Calculated properties

crystal & functional & remark & adsorption energy from the free atom (negative if bound) [eV] \\
\hline
a single W adatom on Cu(111) with Bi in a quarter of its top layer & RPBE & the same calculation in r2SCAN+rVV10 missed its lab check on metal adatoms; the adatom is metastable, as it's lower once it enters or rearranges the surface; functionals disagree on its spin; the added element's arrangement is assumed & -3.276 \\
a single Co adatom on Ru(0001) under 1.5% of biaxial compression & PBEsol & the same calculation in r2SCAN+rVV10 missed its lab check on metal adatoms & -4.718 \\
isolated P atom on pristine W$_2$N(001) (tetragonal, prototype β-Mo$_2$N) & rev-vdW-DF2 & not checked against measurements; the surface is metastable, as it has a lower form & -5.957 \\
a single Al adatom on Al(111) with Au in a quarter of its top layer & PBEsol & the same calculation in r2SCAN+rVV10 missed its lab check on metal adatoms; the added element's arrangement is assumed & -3.030 \\